Calculated properties

- diamond cubic silicon in Fd3̄m, fluorine interstitial next to the fluorine interstitial, charge 0, C2h symmetry: DFT-r2SCAN (remark: further local modes may be missing) bond length F-Si (the 2nd shortest at the defect, 64-site cell, one k-point) 1.754 Å, bond length F-Si (the shortest at the defect, 64-site cell, one k-point) 1.754 Å, net spin moment 0 μB